First-principles data

| crystal | functional | remark | result |
|---|---|---|---|
| melt-quenched amorphous As31Te69 | r2SCAN with HSE06's shift | a learned potential made the glass | refractive index (1550 nm) 4.605 |
| melt-quenched amorphous Al0.83Hf0.1Si0.07OxNy (N/(N+O) = 0.39) | r2SCAN with HSE06's shift | a learned potential made the glass | calculated Tauc-plot optical bandgap 4.44 eV; refractive index (633 nm) 1.907 |
| melt-quenched amorphous Si0.63Ca0.32Y0.05OxNy (N/(N+O) = 0.47) | r2SCAN+rVV10 | a learned potential made the glass | density ρ 3.050 g/cm^3; Young's modulus 119 GPa; average cation CN 4.82; average bond length d_avg 2.051 angstrom; formation energy E_f -2.27 eV atom⁻¹ |
| melt-quenched amorphous Zr0.61La0.24Si0.15O1.88 | r2SCAN | a learned potential made the glass | εs 19.3 |
| melt-quenched amorphous Ge45Sb18Te37 | r2SCAN+rVV10 | a learned potential made the glass | density ρ 5.604 g/cm^3; Young's modulus 33.8 GPa; average CN 3.11; average bond length d_avg 2.679 angstrom; formation energy E_f 0.0837 eV atom⁻¹ |
| melt-quenched amorphous Si0.88Y0.12OxNy (N/(N+O) = 0.55) | r2SCAN with HSE06's shift | a learned potential made the glass | calculated Tauc-plot optical bandgap 4.92 eV; refractive index (633 nm) 1.868 |
| melt-quenched amorphous Hf0.85Y0.15O1.925 | r2SCAN | a learned potential made the glass | εs 19.2 |
| melt-quenched amorphous As13Ge40S31Te16 | r2SCAN with HSE06's shift | a learned potential made the glass | refractive index (1550 nm) 3.687 |
| melt-quenched amorphous Hf0.55Al0.36Ti0.09O1.82 | r2SCAN+rVV10 | a learned potential made the glass | density ρ 7.141 g/cm^3; Young's modulus 146 GPa; average cation CN 5.71; average bond length d_avg 2.007 angstrom; formation energy E_f -3.51 eV atom⁻¹ |
| melt-quenched amorphous Hf0.17Te0.83O2 | r2SCAN with HSE06's shift | a learned potential made the glass | calculated Tauc-plot optical bandgap 3.65 eV; refractive index (633 nm) 2.154 |
| melt-quenched amorphous Ga6Ge11Se17Te66 | r2SCAN with HSE06's shift | a learned potential made the glass | refractive index (1550 nm) 4.105 |
| melt-quenched amorphous Si0.82Y0.18OxNy (N/(N+O) = 0.39) | r2SCAN | a learned potential made the glass | εs 8.04 |
| melt-quenched amorphous B15N24W61 | r2SCAN | a learned potential made the glass | density ρ 15.36 g/cm^3; average CN 9.78; average bond length d_avg 2.584 angstrom; formation energy E_f 0.0471 eV atom⁻¹ |
| melt-quenched amorphous La0.61Si0.2Hf0.14Ta0.05O1.72 | r2SCAN | a learned potential made the glass | εs 19.6 |
| melt-quenched amorphous In0.62Al0.25Ga0.08Zn0.05O1.475 | r2SCAN+rVV10 | a learned potential made the glass | density ρ 5.811 g/cm^3; Young's modulus 109 GPa; average cation CN 5.12; average bond length d_avg 2.055 angstrom; formation energy E_f -2.14 eV atom⁻¹ |
| melt-quenched amorphous Zr0.53La0.34Si0.13O1.83 | r2SCAN | a learned potential made the glass | εs 21.2 |
| melt-quenched amorphous S36Sb51Se13 | r2SCAN with HSE06's shift | a learned potential made the glass; this method failed a lab check: Tauc gap, between like materials | calculated Tauc-plot optical bandgap 1.03 eV |
| melt-quenched amorphous Ge0.2Se0.4S0.4 | r2SCAN with HSE06's shift | a learned potential made the glass | refractive index (1550 nm) 2.218 |
| melt-quenched amorphous Nb0.78Ga0.15Si0.07O2.315 | r2SCAN | a learned potential made the glass | εs 20.0 |
| melt-quenched amorphous S20Si22Te58 | r2SCAN+rVV10 | a learned potential made the glass | density ρ 4.232 g/cm^3; Young's modulus 15.6 GPa; average CN 2.46; average bond length d_avg 2.479 angstrom; formation energy E_f -0.141 eV atom⁻¹ |
| melt-quenched amorphous As20Ge41Se8Te31 | r2SCAN with HSE06's shift | a learned potential made the glass; this method failed a lab check: Tauc gap, between like materials | calculated Tauc-plot optical bandgap 0.524 eV |
| amorphous B37H30N25C8 at 2.038 g/cm³ | r2SCAN with HSE06's shift | a learned potential made the glass; this method failed a lab check: refractive index | refractive index (633 nm) 2.109 |
| melt-quenched amorphous Si0.57Ca0.17Al0.14Ti0.12O1.76 | r2SCAN | a learned potential made the glass | εs 6.82 |
| melt-quenched amorphous Al0.52Si0.25P0.23O1.855 | r2SCAN | a learned potential made the glass | εs 5.26 |